Calculated properties

We ran HSE06 hybrid DFT on W substituting for Se in free-standing monolayer 2H-WSe2 (remark: not checked against measurements) and found that its formation energy when neutral (from bcc W and solid Se) is 6.44 eV, its formation energy of the neutral defect under W-rich conditions is 5.47 eV and its formation energy of the neutral defect under Se-rich conditions is 8.38 eV.